wurtzite ZnO (P63mc), N on O's site, neutral, 1 unpaired electron by DFT-HSE06 → minimum nitrogen–zinc separation r_min 1.97 Å, radial force constant of the shortest N–Zn pair 5.5 eV/Å², N–Zn distance (2nd to 3rd nearest Zn atoms) 1.98 Å, bond-stretching force constant between nitrogen and each of its 2nd to 3rd closest zinc atoms 4.7 eV/Å², separation between nitrogen and its 4th closest neighboring zinc atom 2.02 Å, bond-stretching force constant k between N and its 4th closest Zn atom 2.1 eV/Å²